Simulation summary

crystal & case & functional & remark & ¹⁷O quadrupolar coupling constant C_Q [MHz] & EFG asymmetry parameter η \\
\hline
InGaZnO$_4$ with an amorphous structure & O atom (neighbours Ga at 1.87 Å (which has 4 O), Ga at 1.87 Å (4 O), In at 2.11 Å (5 O); 2.53 Å from the defect) at an O vacancy holding one H (charge +1; as H on metal; the missing O was bonded to 3 In and 1 Ga; nearest metals In at 2.1 Å, In at 2.2 Å, Ga at 2.3 Å, In at 2.3 Å and Ga at 3.3 Å) & LAK on r2SCAN geometries & such values missed their lab check; a learned potential made the glass & 5.97 & 0.11 \\